Computed values

| crystal | space group | system | method | remark | shortest Sr–neighbor distance in the first coordination shell [angstrom] |
|---|---|---|---|---|---|
| strontium metavanadate | C2/m, #12 | +1.6% isotropic strain within the (010) plane | r2SCAN meta-GGA | doubtful: two programs disagree under PBEsol | 2.469 |